First-principles data

When the 11 O atoms (those within 4 Å of the defect) at interstitial H (charge -1; as H on metal; nearest metals Ga at 1.5 Å, Ga at 3.0 Å, Ga at 3.0 Å, Ga at 3.2 Å and Ga at 3.3 Å) in In-Ga-O in the amorphous phase (In:Ga at. ratio 1:5) is calculated with DFT-r2SCAN (remark: not checked against measurements; a learned potential made the glass; usually not the lowest form at this charge; without the cell's charged background, about 0.2 eV higher per unit of positive charge), the site-averaged initial-state O 1s CLBE shift relative to the same sites without the defect is -0.14 eV.
We ran PBEsol on HSE06 geometries on N incorporated on the O sublattice paired with a Mg-site vacancy in rock-salt magnesium monoxide (0 charge state, S = 1/2, symmetry close to Cs) (remark: this charge is never the stable one) and found that its integrated spin density summed over all Mg sites is 0.06 electrons, its integrated spin density summed over all N sites is 0.63 electrons and its integrated spin density summed over all O sites is 0.32 electrons.
We ran DFT-HSE06 on C on B's site next to C on N's site in h-BN (space group P63/mmc) (at the measured lattice, charge +1, spin 1/2, about C2v symmetry, nucleus: B with 3 N at 1.43 to 1.48 Å, 3.78 Å from the atom with the most spin, mean of 2 alike) and found that its ¹¹B quadrupolar coupling constant CQ is 3.61 MHz, its EFG asymmetry parameter η is 0.32, its net unpaired spin inside the atomic Voronoi polyhedron is -0.003 electrons, its s-orbital spin population in the atom's PAW sphere is -0.001 electrons and its site-projected net spin of p character (PAW sphere) is -0.004 electrons.
When an In atom (bonded to 5 O; 3.51 Å from the defect) at an O vacancy holding one H (charge +1; as H on metal; the missing O was bonded to 3 Ga; nearest metals Ga at 1.7 Å, Ga at 2.0 Å, Ga at 2.3 Å, Ga at 3.3 Å and In at 3.5 Å) in In-Ga-O in the amorphous phase (In:Ga at. ratio 1:1) is calculated with HSE06 on r²SCAN geometries (remark: such values missed their lab check, which had only other elements; a learned potential made the glass), the indium-115 quadrupolar coupling C_Q is 301 MHz.
We ran DFT-r2SCAN on the recoil ejection of OH from the surface of rearranged form of hydroxylated hexagonal La2O3(0001), with OH (kick along the outward normal to the group OH as a whole, which has 2 O-La bonds to the surface and whose O lies 0.76 Å below the highest atom, 1.20 nm² cell at 0 K) (remark: on a coarse k-mesh that may miss the band edges) and found that its theoretical bandgap (Eg) of the slab model before recoil momentum is imparted is 4.03 eV.
When the band of the O-H stretch of OH bonded to Al (one mode per cell) at the reacting site after the step Al-O-H* + HfCl4 → Al-O-HfCl3* + HCl (earlier: AlMe3 monomer binds at O-H and loses Me as CH4, then H2O replaces the grafted group's Me with OH, releasing CH4 (twice)) on (101) surface of α-cristobalite SiO₂ with 4.9 Q³ silanols/nm² (A_cell = 1.6 nm²) is calculated with DFT-PBEsol (remark: such values missed their lab check in r2SCAN+rVV10; the product may have lower forms), the vibrational frequency in the harmonic approximation is 3780 cm-1.
We ran r²SCAN on r²SCAN+rVV10 geometries on a surface N atom (bonded to 3 Al, and to Al of the adsorbate; 0.1 Å above the adsorbate-free surface's top heavy atom) beside reacted AlMe2(OiPr) (split into C4H10AlO (on Al and N) and CH3 (on Al)) on clean (10-10)-oriented AlN surface (surface concentration Γ = 0.59 nm⁻²) (remark: other products may be lower) and found that its ground-state QTAIM charge of N is -2.38 e and its Bader charge of N with the core hole (hole charge included) is -1.77 e.
We ran r²SCAN+rVV10//rev-vdW-DF2 on the reaction 29/2 ZrSi2(s) + Zr(CH3O)(MeCp)2(CH3)(g) → 1/2 ZrO2(s) + 15 ZrSi(s) + 14 SiC(s) + 10 H2(g) (remark: this method missed its lab check, putting depositions too far uphill) and found that its E_elec(products) − E_elec(reactants) is -8.97 eV, its ΔrG at 200 °C, pi = 1 bar for every gas is -14.75 eV, its ΔrG at 300 °C, pi = 1 bar for every gas is -15.51 eV and its ΔrG at 400 °C, pi = 1 bar for every gas is -16.28 eV.
When a surface Ta atom (bonded to H and 10 Ta; level with the adsorbate-free surface's top heavy atom; one of 2 alike) beside reacted iPrOH (split into C3H7O (on Ta) and H (on Ta)) on Ta(110) (clean surface) (surface concentration Γ = 0.81 nm⁻²) is calculated with r²SCAN ΔSCF on r²SCAN+rVV10 geometries (remark: other products may be lower), the Ta 4f7/2 BE (vs. EF, one-point calibration to experiment) is 22.02 eV, the binding energy offset of the tantalum 4f7/2 photoemission peak from the substrate's own peak is 0.45 eV, the Ta 4f7/2 initial-state shift vs. the substrate line is 0.56 eV and the final-state contribution to the Ta 4f7/2 core-level shift relative to the substrate peak is -0.11 eV.
We ran r²SCAN on HSE06 geometries on Sb on Ge's site next to a vacancy of Ge in diamond-cubic Ge (space group Fd-3m) (at the measured lattice, charge 0, spin 1/2, about Cs symmetry, nucleus: Ge with 4 Ge at 2.45 to 2.47 Å, 4.09 Å from the atom with the most spin) and found that its net unpaired spin inside the atomic Voronoi polyhedron is 0.038 electrons.
When the transition state of the gas-phase ligand exchange Ru(CH2CHCH2)2(cod) + SiH3N(CH3)2 → Ru(CH2CHCH2)(N(CH3)2)(cod) + SiH3CH2CHCH2 (singlet path; cod: 1,5-cyclooctadiene) is calculated with ωB97X-D3(BJ), the breaking ruthenium–carbon bond distance is 2.48 Å, the Mayer bond order of the breaking Ru–C bond is 0.29, the breaking silicon–nitrogen bond distance is 1.91 Å, the Mayer bond order of the breaking Si–N bond is 0.64, the forming Ru–N bond length is 2.20 Å and the Mayer bond order of the developing ruthenium–nitrogen bond is 0.35.
When Pt incorporated on the Al sublattice in alpha-aluminium oxide (space group R-3c, rhombohedral) (charge -2, spin 1/2, about C1 symmetry, nucleus: Pt with 3 O at 2.01 to 2.12 Å, part of the defect and with the most spin) is calculated with DFT-HSE06 (remark: this charge is never the stable one), the net unpaired spin inside the atomic Voronoi polyhedron is 0.725 electrons, the s-orbital spin population in the atom's PAW sphere is 0.015 electrons, the site-projected net spin of p character (PAW sphere) is 0.010 electrons and the atomic d spin population ρd (PAW sphere) is 0.658 electrons.
We ran DFT-HSE06 on Cu incorporated on the Zn sublattice paired with Na incorporated on the Zn sublattice in zincite (zinc monoxide) (charge 0, spin 1, about Cs symmetry, nucleus: Cu with 4 O at 1.84 to 1.93 Å, part of the defect and with the most spin) and found that its net unpaired spin inside the atomic Voronoi polyhedron is 1.002 electrons, its s-orbital spin population in the atom's PAW sphere is -0.009 electrons, its site-projected net spin of p character (PAW sphere) is 0.018 electrons and its atomic d spin population ρd (PAW sphere) is 0.971 electrons.
When a single Pb adatom on the Nb(110) surface is calculated with DFT-PBEsol (remark: the same calculation in r2SCAN+rVV10 missed its lab check on barriers), the lowest hopping diffusion barrier is 0.192 eV.
When an O atom (bonded to 1 In and 2 Ga; 3.14 Å from the defect) at an O vacancy (charge 0; the missing O was bonded to 2 In and 2 Ga; nearest metals In at 1.7 Å, Ga at 1.7 Å, In at 2.1 Å, Ga at 2.9 Å and Ga at 3.6 Å) in In-Ga-O in the amorphous phase (In:Ga at. ratio 2:1) is calculated with LAK on r²SCAN geometries (remark: such values missed their lab check; a learned potential made the glass; includes a lasting rearrangement of the glass; the sign means little, as η is near 1), the ¹⁷O quadrupolar coupling constant C_Q is 4.33 MHz.
When the Ge interstitial in Nb₄N₃ (space group I4/mmm, tetragonal) is calculated with optB86b-vdW on r²SCAN geometries (remark: not checked against measurements), the heat of solution of Ge from bulk germanium is 3.40 eV.